compound, space group, case, method, remark, result
Ni4GeSi, Pmn21, -, DFT-LDA, -, theoretical band gap 0.0 eV
Zn₄Se₃Te, Pmm2, "substitutional iodine on the tellurium site, 1 out of 4", r²SCAN+D3(BJ)-ATM, -, substitution energy 1.0 eV
Zr₄Zn₂In₅, P2/m, "substitutional mercury on the zinc site, 16.7% Hg substitution", r2SCAN meta-GGA, -, lattice constant a 7.506 Å; lattice constant b 3.207 Å; lattice constant c 9.653 Å; mean distance from the doped site to its 11 nearest neighbours 2.972 Å; change in volume per atom 0.977 %
Cd₂HgTe₃, Pmn2₁, "(010) surface, 13.8 Å thick film", DFT-LDA, doubtful: it includes the strain energy of another functional's geometry, surface energy 0.2 J/m²
Ca₄Au₂Ge, R3̄m, "(101̄1) surface, 4.3 Å thick film", DFT (PBEsol), -, surface energy 0.8 J/m²
CaTl₃, Pm3̄m, "(111) surface, 11.0 Å thick film", DFT-LDA, doubtful: it includes the strain energy of another functional's geometry, surface energy 0.6 J/m²
HfCoSi, I4/mmm, "(100) surface, 9.2 Å thick film", r²SCAN+rVV10, -, surface energy 2.9 J/m²
BeAg₂SnSe₄, I4̄, -, DFT (PBEsol), without LO-TO splitting, highest zone-center phonon 471 cm⁻¹
VB₂, P3̄m1, "substitutional tellurium on the boron site, 1 out of 36", PBEsol+DMFT, -, largest lasting moment of a d shell in the paramagnet 0.264 μB; largest instantaneous moment of a d shell 1.821 μB
Hf₂SiAsTe₂, -, sheet, TM, -, work function 4.3 eV
Rb₃Mn₂Br₇, I4/mmm, "neutral rubidium monovacancy (12-fold site), 24-site supercell", r2SCAN meta-GGA, not the ground state, net spin moment of the cell 19 μB; largest spin moment on one atom 4.491 μB
YAg8, I4/mmm, "(100) surface, 8.8 Å film", HSE06 hybrid DFT, -, theoretical band gap 0.0 eV
Pd₂AuAg₂In₂, C2/m, "(110) surface, 11.3 Å thick film", r²SCAN+D3(BJ)-ATM, doubtful: it includes the strain energy of another functional's geometry, surface energy 1.3 J/m²
Si₈C₆SnGe, Pm, -, DFT-LDA, doubtful: it includes the strain energy of another functional's geometry, formation energy 0.2 eV per atom
Ta2WMo3N4, P4mm, "(110) surface, 4.2 Å film", r²SCAN+SOC, -, density of states within about 0.2 eV of the Fermi level 0.764 states/eV per atom
Zr₅TaGe₄, P4/m, "substitutional antimony on the germanium site, 1 out of 12", r²SCAN+SOC, -, density of states within about 0.4 eV of the Fermi level 0.580 states/eV per atom
WIrO₄, Cmmm, "substitutional chromium on the tungsten site, 1 out of 4", optB88-vdW, -, density of states within about 0.4 eV of the Fermi level 0.357 states/eV per atom; spin polarisation near the Fermi level 11.03 %; net spin moment of the cell 1.801 μB; largest spin moment on one atom 2.340 μB
ZrSSe, P3m1, "substitutional nitrogen on the selenium site (site 5 of 5), 1 out of 15", rVV10, -, substitution energy 0.7 eV
CaCu₂O₃, Pmmn, "substitutional cobalt on the calcium site, 1 out of 8", r²SCAN+rVV10, doubtful, net spin moment of the cell 1.658 μB
CoPt, I4₁/amd, "(110) surface, 9.2 Å thick film", DFT (PBEsol), -, work function 4.9 eV
In₂GaAl₃P₆, Pm, "substitutional tin on the indium site (site 2 of 2), 1 out of 4", HSE06 hybrid DFT, -, theoretical widest gap near the Fermi level 1.588 eV; theoretical gap between filled and empty levels 0.000 eV
TaIrSi, Pnma, "Sb substituting for Si, 1 in 8", vdW-DF-C09, -, density of states within about 0.4 eV of the Fermi level 0.366 states/eV per atom
MoNiCu, P-6m2, "(11-20) surface, 4.1 Å film", HSE06 hybrid DFT, -, density of states within about 0.2 eV of the Fermi level 0.891 states/eV per atom
Y4Zn4AlPb, P4/m, -, PET-OMat-S (machine-learned potential), -, transverse speed of sound in a polycrystal 2.292 km/s; elastic Debye temperature 268.5 K